hexagonal Ga1 Rh1 Zr1 (space group P-62m, No. 189), r2SCAN structure by LAK + Boltzmann transport with a constant mean free path (remark: the same calculation in r2SCAN missed its lab check; so anisotropic that a polycrystal's value can lie far from the mean) -> ordinary low-field Hall coefficient R$_H$ for B ∥ a at 295 K (negative for electrons) -1.81 ×10⁻¹⁰ m³/C, ordinary part of the weak-field Hall coefficient at 295 K for H//c (R$_H$ < 0 if electron-like) 7.63 ×10⁻¹⁰ m³/C, direction-averaged ordinary low-field Hall coefficient R$_H$ at 295 K (negative for electrons) 1.33 ×10⁻¹⁰ m³/C
CFC(O)O* → CC(O)O* + F* on Rh(211) by harmonic transition-state theory on RPBE//rev-vdW-DF2 -> log10(k$_f$/s⁻¹) at 200 °C 8.2, log10(k$_f$/s⁻¹) at 300 °C 9.1, log10(k$_f$/s⁻¹) at 400 °C 9.8, lg(k$_{rev}$/s⁻¹) at 300 °C, site-normalised, unit coverages -2.4
reaction H2O* + O* → 2 OH* on Si-terminated tetragonal MoSi2(112) precovered with 14.5 O per nm², 1.24 nm² cell by r2SCAN+rVV10//rev-vdW-DF2 (remark: the same calculation in rev-vdW-DF2 missed its lab check on clean surfaces' barriers; the surface itself rearranges; the layer rearranges into a lower form than its reference; the layer has a lower arrangement that the search missed; may include a further rebuilding of the surface) -> reverse reaction barrier with respect to separately adsorbed products 0.05 eV
gaseous Y(SH), name: (sulfanyl)yttrium by r2SCAN-D4//ωB97X-D3(BJ) (remark: not checked against measurements) -> ionization energy without geometry relaxation 5.92 eV, adiabatic ionization potential 5.90 eV, VEA 0.90 eV, adiabatic electron affinity (AEA) 0.98 eV, vertical detachment energy of the anion 1.02 eV
bare cobalt(0001), reaction HfI4 → HfI3* + I*, 0.84 nm² cell, gas at 10 Pa by transition-state theory on rev-vdW-DF2//r2SCAN+rVV10 (remark: this method missed its lab check on sticking probabilities) -> activation energy of the reaction from the adsorbed state, from the local Arrhenius slope at 250 °C 0.31 eV, log10 k$_{fwd}$ (k$_{fwd}$ in s⁻¹, adsorbed reactant) at 250 °C 9.2, log10 of the backward rate constant (s⁻¹) at 250 °C 10.2, log10(r$_{fwd}$ / s⁻¹) per site at 250 °C, reverse reaction neglected 3.9
monoclinic Ga1 In1 O4 Zn1 (space group P2/m, No. 10), nearest-neighbor F$_{\mathrm{i}}$–H$_{\mathrm{i}}$ pair, with its cations ordered, net spin 2 μB at charge +2 and 1 μB at charge +1 by HSE06 (remark: the same atoms are lower as another defect; from an extrapolated curve; such barriers missed their lab check, and real ones can be far lower) -> height of the crossing point above the initial-state minimum in the configuration coordinate diagram, electron capture at q = +2 0.70 eV, nonradiative electron capture barrier in the Marcus approximation, charge state +2 before capture 0.77 eV, classical thermal barrier for hole capture from the 1D configuration-coordinate model, starting charge state +1 0.25 eV, Marcus barrier height for hole trapping at the defect with charge +1 0.25 eV
a-HfO$_2$ (6.7 OH/nm²), surface Hf atom (bonded to 6 O, and to F of the adsorbate; 3.1 Å below the adsorbate-free surface's top heavy atom) beside intact adsorbed WF6, coverage 0.84 per nm² by PBEsol ΔSCF on r2SCAN+rVV10 geometries (remark: its lab check passed, but had no case like this; one small patch, and a learned potential made the glass; partly dissociated, with a bond stretched by over 18%; a bond of the surface opens; less sure for a transition metal in a compound) -> XPS chemical shift of Hf 4f7/2 from the substrate component 0.67 eV
TiN(100) (clean surface), tricarbonyl(trimethylenemethane)ruthenium adsorbed on a full inhibitor layer of N,N-dimethylaniline (bound by PhNMe2 → C8H10N* + ½ H2; 2.2 per nm²), 1.78 nm² cell, gas at 10 Pa by transition-state theory on r2SCAN+rVV10 (remark: not checked against measurements; its electronic state is in doubt; with estimated vibrations) -> log10 of the equilibrium fractional coverage by the intact molecule at 250 °C, ignoring reactions -8.8